## MgZr3PdPt2Al2 (#38)
r2SCAN results
computed band gap with spin-orbit coupling: 0.00 eV

## SrPtAl2Si (#107)
r2SCAN results
computed band gap with spin-orbit coupling: 0.00 eV

## Ir3Ge2P2 (#14)
HSE06 results
computed band gap with spin-orbit coupling: 0.00 eV

## Zr9Ta4Pt (P63/mmc)
r2SCAN results
computed band gap with spin-orbit coupling: 0.00 eV

## Ba2AuIn2 (#12)
r2SCAN results
computed band gap with spin-orbit coupling: 0.00 eV

## Ca6AuN3 (#11)
HSE06 results
computed band gap with spin-orbit coupling: 0.00 eV

## MgInSn2Se5 (Cmc21)
r²SCAN+rVV10 results
computed band gap with spin-orbit coupling: 0.00 eV

## La3CoBi (#62)
r²SCAN+rVV10 results
computed band gap with spin-orbit coupling: 0.00 eV

## RhIr2Al3 (#123)
r2SCAN results
computed band gap with spin-orbit coupling: 0.00 eV

## Mg2AuAs (#38)
HSE06 results
computed band gap with spin-orbit coupling: 0.00 eV

## Ni5Sb (#65)
r2SCAN results
computed band gap with spin-orbit coupling: 0.00 eV

## platinum sesquisulfide (#166)
HSE06 results
computed band gap with spin-orbit coupling: 0.00 eV